First-principles data

## transition state for anionic OH⁻ cleavage of the Al-N bond in the AlN model cluster AlF2(H2O)-NHAl(OH)2(H2O), in aqueous solution, 3 further explicit waters, etchant at 1 mol/L, hydrolysis; at this point: Al-N breaks
B3LYP-D4/C-PCM results
distance between the central Al and the leaving N: 3.066 Å
modulus of the imaginary frequency ωi: 84 cm^-1

## the first intermediate in the aqueous cleavage of the Al-N bond of AlCl2(H2O)-NH2 (a cluster model of AlN) by H3PO4, 3 further explicit waters, etchant at 1 mol/L, a path on which the metal first binds the new group; at this point: with the bond whole and a new group other than water on the metal
B3LYP-D4/C-PCM results
distance between the central Al and the leaving N: 1.998 Å

## intermediate of the gas-phase ligand exchange Sc(N(CH3)2)3 + Al(CH3)3 → Sc(N(CH3)2)2(CH3) + Al(N(CH3)2)(CH3)2, singlet, with both the old and the new bonds
ωB97X-D3(BJ) results
Al-N bond distance (bond that forms during the reaction): 1.95 Å
Al–N Mayer BO (bond made in the reaction): 0.57

## transition state of the gas-phase ligand exchange Co(Me-amd)2 + Al(CH3)3 → Co(Me-amd)(CH3) + Al(Me-amd)(CH3)2, quartet path, step 2 of 2; Me-amd: N,N'-dimethylacetamidinate
ωB97X-D3(BJ) results
Al-N bond distance (bond that forms during the reaction): 2.04 Å
Al–N Mayer BO (bond made in the reaction): 0.94

## gas-phase ligand exchange AlF3 + Al(N(CH3)2)3 → Al(N(CH3)2)F2 + Al(N(CH3)2)2F
ωB97X-D3(BJ) results
Al–N internuclear separation for the new bond in the first-listed product: 1.75 Å
Mayer bond index for the Al-N bond formed in the first product: 1.23
Hirshfeld partial charge on the Al atom of the first product: 0.73 e
newly formed Al–F bond distance in product 2: 1.66 Å
Mayer bond order (MBO) of the newly formed Al–F bond in the second product: 1.05
Hirshfeld charge of the aluminum atom in the second product: 0.64 e